DFT results

| Formula | Space group | Case | Method | Remark | Result |
|---|---|---|---|---|---|
| Ca₂La₄Sn₂CN | I4/mmm, no. 139 | - | HSE06 hybrid DFT | - | density of states within about 0.2 eV of the Fermi level 0.265 states/eV per atom |
| Cs₂RbWF₆ | Fm3̄m, no. 225 | - | DFT (PBEsol) | - | density of states within about 0.2 eV of the Fermi level 1.612 states/eV per atom |
| PuCl3 | P63/m | +4.5% biaxial strain in the (0001) plane, other dimensions held | HSE06 hybrid DFT | doubtful | density of states within about 0.2 eV of the Fermi level 0.722 states/eV per atom; spin polarisation near the Fermi level 100 % |
| Rh₅Ni | P4/mmm, no. 123 | uniaxial strain ∥ [001]: -1% | AM05 | - | density of states within about 0.2 eV of the Fermi level 1.424 states/eV per atom; energy relative to the unstrained cell 1.057 meV/atom; uniaxial stress, positive in tension -2.667 GPa |